Computed values

ordered Sn₀.₂₅Ge₀.₂₅Si₀.₅O₂ (space group P1, triclinic)
functional: DFT-r2SCAN
remark: doubtful
directionally averaged hole effective mass (harmonic mean): 2.088 m₀

ScZnInO₄ (space group R3m, rhombohedral)
functional: DFT-PBE
directionally averaged hole effective mass (harmonic mean): 2.049 m₀
G_VRH: 51.84 GPa
modulus of elasticity (Hill average): 138.6 GPa
elastic stiffness constant C11: 230.4 GPa
elastic stiffness constant C12: 139.4 GPa